DFT results

WₓMo₁₋ₓS₂ (x = 0.619) in P6₃/mmc, random solid solution by HSE06 → K-valley conduction band energy relative to the VBM 1.58 eV
BaZn2Sn2 in P4/nmm, (001) surface, ending in half a plane of Ba over Sn and, on the other side, ending in half a plane of Ba over Zn by r2SCAN → average surface energy 0.94 J/m^2, mean tensile surface stress averaged over in-plane directions 0.4 N/m